Computed values

AgCuZn₄ in C2/m, #12 by PET-OMAD-S (machine-learned potential) (remark: doubtful: it relaxed to a cell whose proportions differ from the given one's by over 8%) => compression modulus 108 GPa
IrCuAl₂ in Cmme, #67, P = 3 GPa by MN15-L => calculated VBM–CBM gap 0.00 eV